fcc Cu(111) with 7.9 nm⁻² of H, randomly deposited and then annealed, average of 2 samples, 89 Å² surface supercell
functional: r2SCAN
mean Cu-H bond length between added atoms and substrate: 1.71 Å